W [Im-3m], under a constant hydrostatic pressure of 8 GPa, in tension along [111], other stresses relaxed, stress and strain counted from the hydrostatic state by r2SCAN meta-GGA -> shortest W-W distance (among the unstrained crystal's neighbours, at the highest stress) 2.66 Å, longest W-W distance (among the unstrained crystal's neighbours, at the highest stress) 3.40 Å